Calculations on rock-salt hafnium nitride (Fm-3m, #225) with DFT (r2SCAN) (remark: without LO-TO splitting) yield a top optical phonon of 501 cm⁻¹.

Calculations on Co3Cu3Sb2 (P4mm) with PET-OMat-S (machine-learned potential) (remark: without LO-TO splitting) yield a top optical phonon of 238 cm⁻¹.

With PET-OMat-S (machine-learned potential), we obtain for an isolated sheet of hafnium disulfide (in-plane εxx = εyy = +1.5%) (remark: without LO-TO splitting) a top optical phonon of 306 cm⁻¹.

With CHGNet 0.3.0 (machine-learned potential), we obtain for hexagonal PdBi (P63/mmc, #194) (remark: without LO-TO splitting) a top optical phonon of 121 cm⁻¹.